The reaction As(CH3)3(g) → As(CH3)2* + CH3* (dissociative adsorption; As(CH3)2 goes to the As atom and CH3 to the Ga atom) at two bonded surface atoms (bare Ga and bare As) on clean (110)-oriented GaAs surface (1.35 nm² surface cell) was studied in transition-state theory on r2SCAN+rVV10 (remark: this method missed its lab check on barriers; a higher saddle may lie on the way; a lower path may exist), where its log rate (base 10, s⁻¹ per free site) with the gas at 1 Torr as the initial state, at 400 °C equals -9.5, its log rate (base 10, s⁻¹ per free site) with the gas at 1 Torr as the initial state, at 550 °C equals -7.5, its log rate (base 10, s⁻¹ per free site) with the gas at 1 Torr as the initial state, at 700 °C equals -6.1, its lg(k/s⁻¹), adsorbed state → TS, at 400 °C equals -5.5, its lg(k/s⁻¹), adsorbed state → TS, at 550 °C equals -2.1 and its lg(k/s⁻¹), adsorbed state → TS, at 700 °C equals 0.3.

Within r2SCAN+rVV10, a freestanding (110)-oriented rutile GeO₂ (P42/mnm) film 4 cation layers thick (2×1 cell with per-face substitution 1 × (3 O ⟶ 2 N), 36 Å² cell area) (remark: not checked against measurements; the k-mesh can miss a band edge) is found to have a mean electron affinity χ of the two faces, referenced to the bulk conduction band minimum of 5.71 eV.

Within r²SCAN, interstitial O in loosely packed, low-density amorphous InGaZnO₄ (5.53 g/cm³) (charge 0, as a peroxide ion, with O bonded to Zn at 2.06 Å, Ga at 2.28 Å, In at 2.38 Å, and O bonded to Zn at 2.01 Å, In at 2.19 Å) (remark: a learned potential made the glass) is found to have an interatomic distance in the O–O bond of 1.495 Å, a highest harmonic vibrational frequency of the defect atoms (host fixed) of 833 1/cm and an average partial charge of that oxygen from Bader analysis of -0.70 e.

A Ga atom (bonded to 4 O; 3.60 Å from the defect) (the lower in coupling of 2 such) at an O vacancy holding one H (charge +1; as H on metal; the missing O was bonded to 1 Ga and 3 Zn; nearest metals Ga at 1.8 Å, Zn at 2.3 Å, Zn at 2.4 Å, Zn at 2.5 Å and Zn at 3.6 Å) in amorphous Ga-Zn oxide (Ga:Zn = 1:2) was studied in LAK on r2SCAN geometries (remark: such values missed their lab check; a learned potential made the glass; the sign means little, as η is near 1), where its ⁷¹Ga QCC (C_Q) equals -9.6 MHz.

Within harmonic transition-state theory on optB88-vdW//rev-vdW-DF2, the reaction Al(iPr-amd)(C2H5)* → Al(iPr-amd)* + C2H5* on Al/Cu-terminated η2-CuAl(001) (axes b < c < a) (iPr-amd: N,N'-diisopropylacetamidinate) (remark: the same calculation in rev-vdW-DF2 missed its lab check on barriers) is found to have a log10 k_fwd (s⁻¹) at 200 °C of 3.9, a log10 k_fwd (s⁻¹) at 300 °C of 6.1, a log10 k_fwd (s⁻¹) at 400 °C of 7.7 and a log₁₀(k_−1/s⁻¹), reverse step, per site with θ = 1 for each reacting adsorbate, T = 300 °C of 9.4.

bare Ir(111) following oxygen adsorption, 3.9 × 10¹⁴ cm⁻² O added (0.76 nm² surface cell) was studied in r2SCAN+rVV10, where its mean Bader charge before modification of surface Ir bonded to 1 O of the added atoms equals -0.07 e, its post-modification mean Bader charge of surface Ir bound to 1 added O equals 0.22 e, its dbb(Ir–Ir), mean over intact back bonds, before modification, surface Ir bonded to 1 added O equals 2.699 Å and its mean interatomic distance along intact Ir–Ir back bonds in the modified surface, for surface Ir binding 1 added O equals 2.714 Å.

Within LAK ΔSCF on r2SCAN geometries, a metal with a share of the trapped electrons at an O vacancy holding one H (charge -1; with two electrons trapped on metals) in amorphous In-Ga-Zn oxide (In:Ga:Zn = 2:1:3) (remark: not checked against measurements; a learned potential made the glass; most sites may ionize in a larger cell; some sites aren't minima in HSE06; some sites include a lasting rearrangement of the glass; most sites are probably less stable than at charge +1) is found to have an intersite spread in the chemical shift of the In 3d photoelectron binding energy (1σ, restricted to the 27 sites where that atom is In) of 0.28 eV and an intersite spread in the chemical shift of the Zn 2p photoelectron binding energy (1σ, restricted to the 10 sites where that atom is Zn) of 0.33 eV.

CF₄ on bare hex-La₂O₃(0001) (non-dissociative adsorption, θ = 0.83 nm⁻²) was studied in r2SCAN+rVV10, where its shortest bond length between an F atom of the adsorbate and an La atom of the surface equals 2.96 Å and its largest change in C–F bond distance upon adsorption equals 0.011 Å.

A surface Pd atom (bonded to 9 Pd, and to C and Mo of the adsorbate; level with the adsorbate-free surface's top heavy atom; one of 2 alike) beside reacted Mo(CO)6 (split into C5MoO5 (on Pd) and CO (on Pd)) on uncovered (111) face of palladium (surface coverage 0.95 nm⁻²) was studied in r2SCAN ΔSCF on r2SCAN+rVV10 geometries (remark: its lab check passed, but had no case like this; other products may be lower), where its BE(Pd 3d5/2) relative to the Fermi edge with single-line experimental calibration equals 335.63 eV, its Pd 3d5/2 BE shift from the substrate signal equals 0.54 eV, its initial-state part of BE(Pd 3d5/2) − BE(substrate Pd 3d5/2) equals 0.34 eV and its final-state (screening) contribution to the Pd 3d5/2 binding energy shift from the substrate line equals 0.20 eV.

Within DD-r2SCAN, an iron dopant on a hafnium site in HfZrO₄ [Pc] (total spin moment of 5 μB in the -1 charge state and 4 μB in the -2 charge state) (remark: from an extrapolated curve; such barriers missed their lab check, and real ones can be far lower) is found to have a classical electron-capture energy barrier from the crossing of the configuration-coordinate curves, initial charge -1 of 0.57 eV.

an O vacancy near the Al₂O₃/In-terminated InP(001) interface (0.1 Å into the amorphous Al2O3 from interface 1, the upper cation-terminated (001) face of InP against Al2O3, total charge 0, reaction: the O vacancy + H2 → 2 H on its cations) was studied in HISS + transition-state theory with a kT/h prefactor (remark: one path at one site in one model; not checked against measurements), where its log10 of the forward rate constant (s⁻¹) from the ZPE-corrected barrier at 125 °C equals 1.1 and its log10 of the forward rate constant (s⁻¹) from the ZPE-corrected barrier at 400 °C equals 6.2.

Within rev-vdW-DF2, the elementary step H₂O* → OH* + H* on Mo(321) precovered with 2.4 cyclopentadienyl groups per nm² (surface cell area 1.67 nm²) (remark: this method missed its lab check on clean surfaces' barriers; the layer has a lower arrangement that the search missed) is found to have a transition-state energy relative to the adsorbed reactant of 0.37 eV.

An O atom (of a hydroxyl; neighbours Ga at 1.86 Å (which has 4 O), In at 2.19 Å (6 O); H at 0.995 Å; 1.0 Å from the defect) at interstitial H (charge +1; as a hydroxyl; nearest metals Ga at 2.5 Å, In at 2.7 Å, Zn at 2.8 Å, Ga at 3.1 Å and In at 3.1 Å) in amorphous In-Ga-Zn oxide (In:Ga:Zn = 3:2:1) (1 eV broadening, energy scale calibrated to ZnO's measured peak) was studied in r2SCAN with a full core hole (remark: not checked against measurements; a learned potential made the glass; includes a lasting rearrangement of the glass), where its O K-edge XAS peak cross-section (1st of 3 peaks) equals 0.93 Mb, its maximum cross-section σ_max of O K-edge absorption peak 2 of 3 equals 1.45 Mb and its O K-edge absorption cross section at the 3rd of 3 peaks equals 0.77 Mb.

The complex formed by a boron dopant on a carbon site and a boron dopant on a carbon site in zinc blende SiC (3C polytype, charge -1, spin 1/2, about C2v symmetry, nucleus: B with 4 Si at 1.92 to 1.97 Å, part of the defect and with the most spin, mean of 2 alike) was studied in HSE (remark: in a test radical the isotropic part was over 25% off the all-electron value), where its isotropic hyperfine parameter a for ¹¹B equals 22.6 MHz and its ¹¹B anisotropic hyperfine constant b (A∥ = a + 2b) equals 17.2 MHz.

the gas-phase protolysis Hf(OH)Cl3 + H2O → Hf(OH)2Cl2 + HCl was studied in ωB97M-V//ωB97X-D3(BJ), where its ratio of the Eckart tunneling-corrected to the uncorrected rate constant for the highest TS at 100 °C equals 1.1, its ratio of the Eckart tunneling-corrected to the uncorrected rate constant for the highest TS at 200 °C equals 1, its ratio of the Eckart tunneling-corrected to the uncorrected rate constant for the highest TS at 300 °C equals 1 and its ratio of the Eckart tunneling-corrected to the uncorrected rate constant for the highest TS at 400 °C equals 1.

Within rev-vdW-DF2, the dissociation of Si₃H₈* into SiH₃SiH₂SiH₂* and H* on the Si-terminated NiSi₂(111) surface precovered with 15.6 Si atoms/nm² (surface cell area 1.15 nm²) (remark: this method missed its lab check on clean surfaces' barriers) is found to have a transition-state energy relative to the adsorbed reactant of 0.75 eV, an Ea,app (from the gas-phase reactant) of 0.30 eV and a coverage-induced shift of the transition-state energy from its clean-surface value, both relative to the gas phase of 0.09 eV.

Within r2SCAN+rVV10, a shorted capacitor of polar (Pca21) Hf0.5Zr0.5O2 (111) between Ru(0001) electrodes (6 cation planes thick, ordered alloy, hcp Ru strained to fit the film, abrupt single-domain model, polarization counted from cubic fluorite, with Mg in place of all the outermost cations and 1 O removed for each outermost cation at its top interface, polarized toward the top interface, at the interface that the polarization points toward) (remark: not checked against measurements; the film reconstructed here) is found to have an out-of-plane separation Δz between the film's outermost cations and the electrode's terminating plane of 2.63 Å, a buckling of the interfacial electrode plane of 0.20 Å and a Bader charge summed over the near half of the electrode, per interface area of -2.25 e/nm².

Within HSE06-D3(BJ)//r2SCAN+rVV10 with a CCSD(T) cluster correction, the etch step (*Si)2SiCl2 + H(g) → (*Si)SiHCl2 + *Si• (H• breaking the Si-Si back bond; once the site has reacted with 1 Cl2) on Si(111) with one Cl bonded to every outermost Si atom (1.15 nm² surface cell) (remark: this method missed its lab check on barriers; an adsorbed atom starts beneath the surface; includes the strain of a crowded layer; semilocal DFT tends to lower or remove radicals' barriers; the path was followed in a higher electronic state) is found to have a ΔE‡ relative to the adsorbed state of 0.22 eV, a TS energy relative to separated reactants of 0.20 eV and an overall barrier (largest rise from any state to a later one) of 0.22 eV.

A vanadium dopant on a titanium site in TiSi₂ [Fddd] was studied in r²SCAN, where its V Bader charge equals 0.89 e, its magnetic moment on the V atom equals 0 μ_B, its V_rel equals -4.8 Å³, its nearest V–Si separation equals 2.51 Å and its nearest V–Ti separation equals 3.20 Å.

A surface W atom (bonded to H and 10 W, and to O of the adsorbate; 0.1 Å above the adsorbate-free surface's top heavy atom) beside the adsorbed product of the step OH* → O* + H* (earlier: OH is adsorbed alone) on uncovered (110) face of tungsten (surface coverage 0.88 nm⁻²) was studied in r2SCAN ΔSCF on r2SCAN+rVV10 geometries (remark: its lab check passed, but had no case like this; the product may have lower forms), where its BE(W 4f7/2) relative to the Fermi edge with single-line experimental calibration equals 31.54 eV, its W 4f7/2 BE shift from the substrate signal equals 0.15 eV, its initial-state part of BE(W 4f7/2) − BE(substrate W 4f7/2) equals 0.29 eV and its final-state (screening) contribution to the W 4f7/2 binding energy shift from the substrate line equals -0.14 eV.

Within r2SCAN ΔSCF, an O atom (of a hydroxyl; neighbours Zn at 1.96 Å (which has 4 O), Zn at 2.00 Å (5 O), In at 2.29 Å (6 O); H at 1.020 Å; 1.02 Å from the defect) at interstitial H (charge +1; as a hydroxyl; nearest metals Zn at 2.4 Å, Zn at 2.4 Å, Zn at 2.5 Å, In at 2.7 Å and Zn at 2.8 Å) in amorphous phase of In-Ga-Zn-O with 1:1:2 cation stoichiometry (remark: a learned potential made the glass; includes a lasting rearrangement of the glass; without the cell's charged background, about 0.2 eV higher per unit of positive charge) is found to have an O 1s XPS binding energy shift vs. the mean over O atoms in the defect-free film of 0.78 eV.

aqueous-phase B–O bond scission by H2O in the B(OH)₂–OSi(OH)₃ cluster model of borosilicate glass (4 additional explicit water molecules, pure water, associative mechanism) was studied in ωB97M-V/C-PCM//B3LYP-D4 (remark: this method missed its lab check), where its activation free energy at 25 °C (largest rise from the reactants or any earlier minimum) equals 63.0 kJ/mol and its log10 of the Eyring rate constant per bond (s⁻¹) in pure water at 25 °C equals 1.8.

A Zn atom (bonded to 4 O; 3.46 Å from the defect) at an O vacancy holding one H (charge +1; as H on metal; the missing O was bonded to 2 Ga and 2 Zn; nearest metals Zn at 1.8 Å, Ga at 1.9 Å, Ga at 2.4 Å, Zn at 2.4 Å and Ga at 3.5 Å) in amorphous phase of In-Ga-Zn-O with 1:3:6 cation stoichiometry was studied in r²SCAN (remark: not checked against measurements; a learned potential made the glass; without the cell's charged background, about 0.2 eV higher per unit of positive charge; with the core hole its sign may differ), where its initial-state ΔBE(Zn 1s) vs. the Zn mean in the defect-free film equals 0.01 eV and its change in the atom's initial-state Zn 1s binding energy on introducing the defect equals 0.04 eV.

Within HSE06 on r2SCAN geometries, a Zn atom (bonded to 4 O; 2.55 Å from the defect) at interstitial H (charge +1; as a hydroxyl; nearest metals Ga at 2.4 Å, Zn at 2.6 Å, Ga at 2.7 Å, Ga at 3.3 Å and In at 3.4 Å) in amorphous phase of In-Ga-Zn-O with 1:2:1 cation stoichiometry (remark: such values missed their lab check; a learned potential made the glass) is found to have a zinc-67 quadrupolar coupling C_Q of -10.7 MHz.